Computed values

A Ga atom (bonded to 4 O at 1.78 to 1.91 Å) in amorphous In-Ga-Zn oxide (In:Ga:Zn = 3:2:1) (defect-free, quenched sample 2) was studied in LAK on r2SCAN geometries (remark: such values missed their lab check; a learned potential made the glass), where its quadrupole coupling C_Q of ⁷¹Ga equals -24.8 MHz.